Q: What does r²SCAN give for Ti2Fe3Si [P63/mmc]?
A: The total magnetic moment per atom is 0.7 μB per atom.

Task: estimate the r²SCAN result for Mn$_2$Fe [P-62m, hexagonal].
Answer: total magnetic moment per atom 3.4 μB per atom

Task: estimate the r2SCAN+U result for Li4NiPtO6 [C2].
Answer: valence-band separation E$_{v1}$ − E$_{v2}$ 0.36 eV

Q: What does r2SCAN+rVV10 give for C12H17ClN3O6 [Fdd2]?
A: The effective mass of holes in the b direction is 11 mₑ and the m$_h$* along a is 25 mₑ.

Task: estimate the r²SCAN result for Ti$_2$Nb$_2$GaC$_3$ [P6$_3$/mmc, hexagonal].
Answer: 3d-projected local density of states at the Fermi level per eV per titanium atom 1.20, 4d-projected local density of states at the Fermi level per eV per niobium atom 0.69, 4s-projected local density of states at the Fermi level per eV per gallium atom 0.012, 4p-projected local density of states at the Fermi level per eV per gallium atom 0.21 and 2p-projected local density of states at the Fermi level per eV per carbon atom 0.16

Task: estimate the r2SCAN+rVV10 result for K$_2$AuBi [Cmcm, orthorhombic].
Answer: number of 3p electrons per potassium atom in filled states 6.0, K 3p-band center vs. VBM (occupied states) -14.82 eV, number of 5d electrons per gold atom in filled states 9.8, Au 5d-band center vs. VBM (occupied states) -3.60 eV, number of 6s electrons per bismuth atom in filled states 1.8 and Bi 6s-band center vs. VBM (occupied states) -10.21 eV

Task: estimate the r²SCAN result for Ba$_4$Ge$_2$O [P2$_1$/m, monoclinic].
Answer: V$_{zz}$ at the O nucleus -1.11 ×10²¹ V/m², O-site field-gradient asymmetry parameter 0.28, O quadrupolar coupling constant C$_Q$ (absolute value) 0.690 MHz and position of the highest-frequency peak in the oxygen NQR spectrum 0.204 MHz

Task: estimate the r²SCAN result for Zr$_5$CuGe$_3$ [P6$_3$/mcm, hexagonal].
Answer: resistivity × MFP, worst axis 36.2 ×10⁻¹⁶ Ω m²